Calculations on VMnO4 [C2/m] with r2SCAN+U+rVV10 yield a largest atomic moment of 3.28 μB, a magnetisation of 0.00 T and a lead of parallel spins over the best other order of -2 meV per magnetic atom.
Calculations on Zn4KSbP2 [R-3m] with PBE yield an energy of formation of -0.26 eV/atom.
With PBE, we obtain for vanadium dioxide (VO2) [Pca21] a largest atomic moment of 0.85 μB, a magnetisation of 0.43 T, a size of the spin polarisation at Fermi level of 100 % and a lead of parallel spins over the best other order of 19 meV per magnetic atom.
With r²SCAN, we obtain for CrMn2Se3 [P63/mcm] a spin polarisation of a current along its best direction of 0.0 %, a largest altermagnetic splitting of 0.00 eV, a mean altermagnetic splitting of 0.000 eV and a lead of the best altermagnetic order over the best other of -8.8 meV per magnetic atom.
With PBE, we obtain for Be12Pt [I4/mmm] a volume of 8.4 Å³/atom.
With r²SCAN, we obtain for PdNa6I8 [Fm-3m] a net moment of 0.00 μB/atom.
With the learned potential PET-MAD, at its own relaxed structure and not DFT's, we obtain for CuTi3K2As4 [C222] a volume in a learned potential, at its own relaxed structure of 24.10 Å³ per atom, a formation energy in a learned potential, at its own relaxed structures of -0.770 eV per atom and an energy above rivals in a learned potential, at its own relaxed structures of 94 meV per atom.
Calculations on BaMg2Mo3O12 [R-3c] (gap: HSE06, wavelength: 325, thickness: 500) with an independent-particle absorption spectrum (r2SCAN+U, shifted to HSE06's gap) yield a calculated height of the onset of absorption above the band gap of 0.13 eV, a refractive index at 325 nm of 1.96 and a birefringence at 325 nm of 0.023.
Calculations on NaNO2 [Imm2] with r²SCAN yield an electronic permittivity by r2SCAN of 2.19.
Calculations on CrLiRb2I6 [P-3m1] with r²SCAN yield a volume of 39.5 Å³/atom.
With r²SCAN, we obtain for K2CrVF6 [Fm-3m] a density of 3.46 g/cm³ and a cohesive energy of 4.48 eV/atom.
As measured, Cd(OH)2 (Cm) has a density of 4.908 g/cm³ (γ, monoclinic Im, powder, X-ray density). Calculations on monoclinic cadmium hydroxide with r2SCAN+D4 yield a density of 4.93 g/cm³ and an energy above competing phases of -27 meV/atom.